MoS$_3$ (space group Pnma, orthorhombic), +2.4% biaxial strain in the (001) plane
functional: rev-vdW-DF2
electron band mass: 1.21 m_0

H$_3$CdSCl$_3$ (space group Pm, monoclinic)
functional: rev-vdW-DF2
electron band mass: 0.24 m_0

BiInNa$_2$I$_6$ (space group R3, rhombohedral), +1% biaxial strain in the (0001) plane, other dimensions held
functional: GLLB-SC
electron band mass: 0.88 m_0

HgCdMg$_2$Te$_4$ (space group I$\bar{4}$, tetragonal), +3% biaxial strain in the (001) plane
functional: HSE06 hybrid DFT
electron band mass: 0.14 m_0

BeNaKGeBr$_6$ (space group R3, rhombohedral)
functional: HSE06 hybrid DFT
electron band mass: 0.98 m_0

Ga$_2$Zn$_3$CdAg$_2$S$_8$ (space group P1, triclinic)
functional: r2SCAN meta-GGA
electron band mass: 0.18 m_0

C$_3$H$_3$BrN$_2$O$_3$ (space group P2$_1$/m, monoclinic)
functional: DFT-LDA
electron band mass: 3.57 m_0

Sc3Ga2Al2N7 (space group R3m)
functional: r2SCAN+D3(BJ)-ATM
electron band mass: 0.45 m_0

S (space group R$\bar{3}$, rhombohedral), at 1.5 GPa
functional: rev-vdW-DF2
electron band mass: 0.65 m_0

Ga$_6$Te$_2$Se$_3$S (space group P3m1, trigonal)
functional: rev-vdW-DF2
electron band mass: 0.11 m_0

CsRbLi2Te2 (space group P4mm)
functional: DFT (PBEsol)
electron band mass: 0.24 m_0

Cs4RbKSb2 (space group P-62m)
functional: r2SCAN meta-GGA
electron band mass: 0.20 m_0

CSe2 (space group Pnma)
functional: rVV10
electron band mass: 1.12 m_0

Cd$_4$SSe$_2$Te (space group I$\bar{4}$2m, tetragonal)
functional: SCAN+rVV10
electron band mass: 0.09 m_0

PSF$_3$ (space group Pmn2$_1$, orthorhombic), at 2 GPa
functional: vdW-DF-cx
electron band mass: 1.73 m_0

SnNa$_2$MgS$_4$ (space group I$\bar{4}$, tetragonal)
functional: DFT (PBEsol)
electron band mass: 0.33 m_0

ZrMgAg$_2$SeS$_3$ (space group Pm, monoclinic)
functional: HSE06 hybrid DFT
electron band mass: 0.59 m_0

La$_2$GeBr$_2$ (space group P$\bar{3}$m1, trigonal), +3.38% shear strain between [1-100] and [11-20]
functional: r2SCAN+D3(BJ)
remark: doubtful
electron band mass: 0.34 m_0

NbF5 (space group P4/n), at 4.5 GPa
functional: EV93
electron band mass: 2.92 m_0

In$_2$CaO$_4$ (space group Fd$\bar{3}$m, cubic)
functional: BEEF-vdW
electron band mass: 0.31 m_0

Al6Te2Se3S (space group P3m1), -2% biaxial strain in the (0001) plane
functional: PBEsol+D3
electron band mass: 0.46 m_0

Rb3AgH4 (space group Imm2)
functional: HLE16
electron band mass: 0.97 m_0

InAgTe$_2$ (space group I$\bar{4}$2d, tetragonal), at 3 GPa
functional: DFT (PBEsol)
remark: doubtful: the gap is so narrow that the bands may be inverted
electron band mass: 0.03 m_0

C$_{10}$H$_8$BrP$_3$O$_2$ (space group P2$_1$/m, monoclinic)
functional: r2SCAN+rVV10
electron band mass: 2.23 m_0